r2SCAN+SOC gives Ca_Y (next to 6 Ag and 4 Au) in tetragonal Y₂AuAg₃ (space group No. 99) (substituted fraction x = 1/8) (remark: doubtful: it includes the strain energy of another functional's geometry) a substitutional energy of 0.52 eV. SevenNet-l3i5 (machine-learned potential) gives CaAgO2 (space group C2/m) a bulk modulus B of 82 GPa. HSE06 hybrid DFT predicts that orthorhombic Zr₂BN(001) (space group No. 63) (8.0 Å thick) has a density of states within about 0.2 eV of the Fermi energy of 0.461 states/eV per atom. vdW-DF-C09 gives MgHgZn2Se4 (space group Cm) an electron effective mass m* of 0.08 m0. HSE06 hybrid DFT predicts that a slab cut parallel to the (001) plane of IrGeSe (roughly 14 angstroms thick, using the ordered phase's crystallographic axes, outermost selenium atoms replaced by tellurium) has a calculated band gap of 0.00 eV. HISS predicts that a slab cut parallel to the (110) plane of RbK₄F₅ (film thickness ~11 Å, {321}-oriented with respect to the parent cubic axes) has an IP of 7.58 eV. GGA-PBEsol predicts that tetragonal HfNi₄P₂(001) (space group No. 136) (3.5 Å thick) has a density of states within about 0.2 eV of the Fermi energy of 0.949 states/eV per atom. DFT-LDA gives monoclinic Hf₂ZrS₄Se₂ (space group No. 5) a directionally averaged hole effective mass (harmonic mean) of 0.313 m0. GGA-PBEsol predicts that monoclinic ThTlTe₂Br(110) (space group No. 11) (8.0 Å thick) has a conduction band minimum below the vacuum level of 4.17 eV. MACE-MPA-0 (machine-learned potential) predicts that tetragonal YPd₃Au₄ (space group No. 139) has a polycrystalline shear modulus in the Voigt-Reuss-Hill approximation of 33.85 GPa, a VRH-averaged elastic modulus E of 92.96 GPa, a second-order elastic constant C11 of 159.6 GPa, a second-order elastic constant C12 of 90.17 GPa, a second-order elastic constant C13 of 112.7 GPa and a second-order elastic constant C33 of 151.0 GPa. MACE-MPA-0 (machine-learned potential) gives CuNbSe3 (space group R-3) an E_f of -0.46 eV per atom. HSE06+D3(BJ) predicts that Au_Pt in 1T-PtSe₂ (substituted fraction x = 1/9) has a density of states within about 0.4 eV of the Fermi energy of 0.220 states/eV per atom. DFT-LDA gives the (001) surface of FePt2 (space group I4/mmm) (5.7 Å film) a density of states within about 0.2 eV of the Fermi energy of 0.841 states/eV per atom, a DOS spin polarization near EF of -22.76 % and a maximum local spin moment of 3.029 μB. HSE06 hybrid DFT predicts that tetragonal Cu₂PSe₄(101) (space group No. 121) (14.5 Å thick) has a calculated band gap of 0.00 eV. BEEF-vdW gives the (100) surface of Ir3Rh (space group I4/mmm) (9.5 Å film) (remark: doubtful: it includes the strain energy of another functional's geometry) a surface energy of 2.78 J/m². GGA-PBEsol predicts that orthorhombic La₄NiPdN₄ (space group No. 65) has an average volume per atom of 16.9 Å³/atom. GGA-PBEsol predicts that neutral V_As (next to 3 Al and 1 In) in rhombohedral InAl₅N₄As₂ (space group No. 146) (cell size N_atoms = 48) has a net spin magnetisation per cell of 1 μB and a maximum local spin moment of 0.178 μB. MACE-MPA-0 (machine-learned potential) gives P_O (1-fold site) in rhombohedral Ag₃AsO₄ (space group No. 161) (substituted fraction x = 1/16) a substitutional energy of 1.53 eV. WC predicts that orthorhombic TiRuIr₂O₈ (space group No. 44) has a density of states within about 0.4 eV of the Fermi energy of 0.488 states/eV per atom. HSE06 hybrid DFT gives tetragonal WRu₃Si₂(101) (space group No. 123) (11.0 Å thick) an electron work function of 4.32 eV. HSE06 hybrid DFT predicts that cubic NbMnCoGa(110) (space group No. 216) (6.2 Å thick) (remark: doubtful: it includes the strain energy of another functional's geometry) has a surface energy of 1.09 J/m². GGA-PBEsol predicts that monoclinic Cu₂HfS₃(110) (space group No. 12) (3.6 Å thick) has a surface energy of 0.52 J/m². GW (G0W0@r2SCAN) gives Ga4Se3S (space group P-6m2) a calculated max. energy gap near EF of 2.011 eV and a calculated gap between the highest occupied and lowest unoccupied levels of 2.011 eV. r2SCAN meta-GGA predicts that neutral Mo_Cu in cubic Cu₆MoO₈ (space group No. 200) (cell size N_atoms = 30) (remark: doubtful) has a maximum local spin moment of 1.296 μB. r2SCAN-L gives neutral V_O (site 3 of 4) in monoclinic YScGe₂O₇ (space group No. 5) (cell size N_atoms = 33) a calculated max. energy gap near EF of 3.509 eV and a calculated gap between the highest occupied and lowest unoccupied levels of 3.509 eV. r2SCAN meta-GGA predicts that La_Sr in cubic Sr₂TiTaO₆ (space group No. 225) (substituted fraction x = 1/8) has a density of states within about 0.4 eV of the Fermi energy of 0.248 states/eV per atom. HSE06 hybrid DFT gives tetragonal YRu₄Sn₆(001) (space group No. 121) (14.7 Å thick) a calculated band gap of 0.00 eV. HSE03 gives the (010) surface of Au3In2Sn (space group P21/m) (3.8 Å film) an electron work function of 4.18 eV. r2SCAN meta-GGA gives tetragonal Ce₂Pt₂In (space group No. 127) an average volume per atom of 22.9 Å³/atom. r2SCAN meta-GGA gives I substituting for S in KNaS (space group Pnma) (1 in 8) a calculated max. energy gap near EF of 2.841 eV and a calculated gap between the highest occupied and lowest unoccupied levels of 0.000 eV. r2SCAN meta-GGA predicts that orthorhombic Al₃As₂Sb(010) (space group No. 31) (12.4 Å thick) has a surface energy of 0.66 J/m². GGA-PBEsol predicts that monoclinic HfO₂(010) (space group No. 12) (11.8 Å thick) has a surface energy of 1.56 J/m².